DFT results

- AuNaO2 (space group P21/c): Boltzmann equation in the hybrid HSE06 share of the lattice thermal conductivity that is tunnelling between modes at 300 K by the Boltzmann equation in HSE06 11.81 %, ratio of the lattice thermal conductivity in HSE06 at 300 K in the best direction to that in the worst 2, lattice thermal conductivity in HSE06 at 300 K in the worst direction 1.74 W/(m K), mean width of the phonons, as a share of their frequency, in HSE06 at 300 K 4.7 %, mean lattice thermal conductivity at 300 K by the Boltzmann equation in HSE06 2.45 W/(m K)
- Ag2Na4O (space group I4/mmm): r2SCAN formation energy -0.5 eV/atom
- Ba(IO3)2 (space group Cc): r2SCAN+rVV10 volume 18 Å³/atom
- Sb2O(SO4)2 (space group C2/c): r2SCAN magnetic moment 0.0 μB/atom
- Nb3O6Sc (space group P6322), gap: HSE06, wavelength: 1550, thickness: 500: r2SCAN with independent particles and HSE06's gap, where absorption reaches 1 per μm photon energy at which absorption reaches 1 per μm 1.94 eV
- LiNb3O8 (space group P21/c): r2SCAN, without spin-orbit coupling, over all directions electron effective mass 4.48 m_e
- InAlAs2 (space group R3m), donors: 5, acceptors: 5, bias: 0.3: HSE06 with spin-orbit coupling calculated excess of its least direct gap over that gap 0.00 eV, density-of-states mass of the n side's electrons 0.12 mₑ
- As4GeSiZn2 (space group I-4), temperature: 300, bands: hse06, carriers: electrons, doping: 19: strained cells' levels (r2SCAN, without spin-orbit coupling) electrons' deformation potential 4.7 eV